Crystal & Space group & System & Theory & Remark & Result \\
\hline
KNaTeBr6 & P312 & - & DFT-PBEsol & - & mean electronic relative permittivity 3.539; long-wavelength refractive index (mean over directions) 1.881; birefringence (extraordinary less ordinary index) -0.067 \\
Zn$_2$HgPbS$_4$ & No. 160 & - & DD-RSH-CAM+SOC & - & calculated band gap 1.69 eV \\
MgIr3 & Imm2 & at 6 GPa & PET-OMat-S (machine-learned potential) & - & volume 14.4 Å³ per atom \\
ZnRbNaS$_2$ & No. 156 & - & BEEF-vdW & without LO-TO splitting & highest zone-center phonon frequency 294 cm⁻¹ \\
TlCs$_4$I$_5$ & No. 79 & - & DFT-PBEsol & - & mean electronic relative permittivity 3.269; long-wavelength refractive index (mean over directions) 1.808; birefringence (extraordinary less ordinary index) -0.012 \\
SnSbTe$_3$ & No. 11 & - & rVV10 & - & lowest optical phonon at the zone centre (negative if imaginary) 33.73 cm⁻¹ \\
VGaBa$_2$O$_6$ & No. 225 & - & DFT (LDA) & - & mean electron effective mass 1.49 electron masses \\
CsPN$_2$ & No. 227 & - & DFT (LDA) & - & calculated smallest direct gap 3.171 eV \\
CuAu-ordered CuInS2 & P-4m2 & +1% biaxial strain in the (100) plane & BEEF-vdW & - & lowest optical phonon at the zone centre (negative if imaginary) 63.19 cm⁻¹ \\
RbTaF$_6$ (rubidium hexafluorotantalate) & No. 225 & -1% uniaxial deformation along [001] & r2SCAN+D3(BJ)-ATM & - & calculated smallest direct gap 7.282 eV \\
In$_3$BP$_4$ & No. 115 & - & GFN1-xTB (tight binding) & without LO-TO splitting & highest zone-center phonon frequency 570 cm⁻¹ \\
Ga$_3$ScN$_3$As & No. 156 & - & M06-SX & - & calculated band gap 0.00 eV \\